Computed values

When W substituting for Sc in NiAs-type ScTe (P63/mmc) (1 in 24) is calculated with WC (remark: doubtful: it includes the strain energy of another functional's geometry), the substitution energy E_sub is 4.78 eV.

We ran r2SCAN+rVV10 on cobalt substituting for copper (CoCu) in MoCuAl4 (P4/mmm, #123) (1 in 4) and found that its substitution energy E_sub is 0.14 eV.

When molybdenum substituting for ruthenium (MoRu) in YMnRuC2 (I-4m2, #119) (1 in 5) is calculated with PET-OMat-S (machine-learned potential), the substitution energy E_sub is 0.58 eV.

When cobalt substituting for titanium (CoTi) in ZrTiTe4 (P2/m, #10) (1 in 4) is calculated with DFT (r2SCAN) (remark: doubtful: it includes the strain energy of another functional's geometry), the substitution energy E_sub is 2.85 eV.

When silicon substituting for carbon (Si_{C}) in V4Au2CN (P-3m1, #164) (1 in 4) is calculated with DFT (PBEsol), the substitution energy E_sub is 4.01 eV.

We ran PET-OMat-S (machine-learned potential) on Sb substituting for Bi (next to 3 Al and 1 Ga) in GaAlBi2 (R3m) (1 in 14) and found that its substitution energy E_sub is -0.44 eV.

When cadmium substituting for palladium (CdPd) (10-fold site) in ScPdSn (P-62c, #190) (1 in 12) is calculated with DFT (PBEsol) (remark: doubtful), the substitution energy E_sub is 1.48 eV.

When As substituting for Bi in Pd2BiTe3 (P-3m1) (1 in 6) is calculated with DFT (PBEsol), the substitution energy E_sub is 0.37 eV.

We ran DFT (r2SCAN) on Ba substituting for Sr (site 1 of 2) in Sr2Bi2O7 (Imma) (1 in 8) and found that its substitution energy E_sub is 0.50 eV.

We ran hybrid DFT (HSE06) on sulfur substituting for phosphorus (SP) (site 2 of 2) in Hg2Ge2P3As (C2, #5) (1 in 12) (remark: doubtful) and found that its substitution energy E_sub is 0.41 eV.

When antimony substituting for cobalt (SbCo) in L10 CoPt (1 in 16) is calculated with DFT (r2SCAN) (remark: doubtful: the cells may be in different spin or electronic states, so their differences needn't come from the stated change), the substitution energy E_sub is 0.08 eV.

When Zn substituting for Cd (site 4 of 4) in Cd4HgSeTe4 (Cm) (1 in 12) is calculated with DFT-LDA (remark: doubtful: it includes the strain energy of another functional's geometry), the substitution energy E_sub is -0.10 eV.

When chlorine substituting for selenium (ClSe) (site 3 of 3) in Cd2Hg3Se3Te2 (Cm, #8) (1 in 9) is calculated with r2SCAN+SOC (remark: doubtful: it includes the strain energy of another functional's geometry), the substitution energy E_sub is -0.29 eV.

We ran r2SCAN+SOC on Pb substituting for Ge (site 3 of 3) in Ge3Si (Pmma) (1 in 24) (remark: doubtful: it includes the strain energy of another functional's geometry) and found that its substitution energy E_sub is 1.05 eV.

We ran rVV10 on phosphorus substituting for selenium (PSe) (site 1 of 4) in TiSn2S2Se4 (Cm, #8) (1 in 12) and found that its substitution energy E_sub is 1.44 eV.

We ran MACE-MPA-0 (machine-learned potential) on zinc substituting for titanium (ZnTi) in Ti3Pt (Pm-3n, #223) (1 in 24) and found that its substitution energy E_sub is 0.51 eV.

We ran DFT (r2SCAN) on Hf substituting for Zr in ZrPtGa (P-62c) (1 in 12) and found that its substitution energy E_sub is 0.12 eV.

When Sc substituting for Y (8-fold site) in Y5Ge3 (P63/mcm) (1 in 20) is calculated with DFT (PBEsol), the substitution energy E_sub is 0.01 eV.

When lead substituting for tin (PbSn) in Ag6SnSb (P4/mmm, #123) (1 in 4) is calculated with hybrid DFT (HSE06), the substitution energy E_sub is 0.23 eV.

When zirconium substituting for yttrium (ZrY) (next to 4 P) in Y4AsP2 (P21/m, #11) (1 in 16) is calculated with DFT (r2SCAN), the substitution energy E_sub is 1.07 eV.

When tellurium substituting for antimony (TeSb) (site 2 of 3) in SbS (P-3m1, #164) (1 in 18) is calculated with PET-OMat-S+D3(BJ) (machine-learned potential), the substitution energy E_sub is 0.97 eV.

We ran DFT (PBEsol) on tin substituting for platinum (SnPt) in Pt3In7 (Im-3m, #229) (1 in 12) and found that its substitution energy E_sub is 2.27 eV.

When antimony substituting for indium (SbIn) in rock-salt indium arsenide (1 in 27) is calculated with optPBE-vdW (remark: doubtful: it includes the strain energy of another functional's geometry), the substitution energy E_sub is 0.27 eV.

We ran hybrid DFT (HSE06) on manganese substituting for nickel (MnNi) in HfZrNi2Ge4 (P4mm, #99) (1 in 8) and found that its substitution energy E_sub is 2.13 eV.